## AlInN4Sc2 (space group Pm)
DFT (PBEsol) results
compression modulus: 143 GPa

## Co2InS2 (space group I4/mmm)
SevenNet-0 (machine-learned potential) results
compression modulus: 44 GPa

## AgBa2CuSb2 (space group P-6m2), 1 + 1 superlattice
r2SCAN meta-GGA results
compression modulus: 46 GPa

## AlGaNb2 (space group I-4m2), 1 + 1 superlattice
PET-OMat-S (machine-learned potential) results
compression modulus: 144 GPa

## GdTi2Ir2 (space group I4/mmm)
MACE-MPA-0 (machine-learned potential) results
compression modulus: 135 GPa

## Co3Ni3Pt2 (space group Pmmm), 1 + 1 superlattice
MACE-MPA-0 (machine-learned potential) results
compression modulus: 221 GPa

## GaMgTi (space group P6_3/mmc)
PET-MAD-S 1.6 (machine-learned potential) results
compression modulus: 85 GPa

## Mo2PtRuSi2 (space group Pmc2_1), 1 + 1 superlattice
PET-MAD-S 1.6 (machine-learned potential) results
compression modulus: 229 GPa

## AuMgPtTa (space group P4mm), 3 + 3 superlattice
r2SCAN meta-GGA results
compression modulus: 155 GPa

## NiPtTi6 (space group F4_132), 2 + 2 superlattice
PET-OMat-S (machine-learned potential) results
compression modulus: 139 GPa

## Rh2Ag (space group P-3m1)
MACE-MPA-0 (machine-learned potential) results
compression modulus: 168 GPa

## As2Fe3Ti2 (space group R3m)
MACE-MPA-0+D3(BJ) (machine-learned potential) results
compression modulus: 265 GPa

## Co8PtRh (space group P4/m), 1 + 1 superlattice
MACE-MPA-0 (machine-learned potential) results
compression modulus: 210 GPa

## Co3Rh3V2 (space group R-3m), 1 + 1 superlattice
SevenNet-l3i5 (machine-learned potential) results
compression modulus: 223 GPa

## B3C3W4 (space group C2/m), 2 + 2 superlattice
PET-OMat-S (machine-learned potential) results
compression modulus: 288 GPa

## CaRu2Ni3 (space group P6/mmm)
SevenNet-0 (machine-learned potential) results
compression modulus: 131 GPa

## Co4Ni6PdPt (space group P3m1), 1 + 1 superlattice
PET-OMat-S (machine-learned potential) results
compression modulus: 190 GPa

## Co2RuW (space group P2/m), 4 + 4 superlattice
PET-OMat-S (machine-learned potential) results
compression modulus: 250 GPa

## PbPd6Sn (space group Fm-3m), 1 + 1 superlattice
PET-MAD-S 1.6 (machine-learned potential) results
compression modulus: 131 GPa

## Hg2SSe (space group P-4m2), 3 + 3 superlattice
DFT (PBEsol) results
compression modulus: 55 GPa

## Pd2Te (space group P6_3/mmc)
DFT (PBEsol) results
compression modulus: 131 GPa

## NbMoC2 (space group P63/mmc)
PET-OMat-S (machine-learned potential) results
compression modulus: 310 GPa

## CoFeGeRu (space group R-3m), 2 + 2 superlattice
DFT (PBEsol) results
compression modulus: 225 GPa

## Ti4CoCuAl4 (space group P4mm), 2 + 2 superlattice
EAM (force field) results
compression modulus: 82 GPa